DFT results

molybdenum (Im-3m), H–H interstitial–interstitial complex, supercell of 108 sites, d(H–H) = 1.87 Å, 2 host neighbors in common, CN(H–Mo) = 4 each; PBEsol on rescaled r2SCAN geometries (remark: not checked against measurements); binding energy Eb (positive values indicate an attractive interaction) -0.104 eV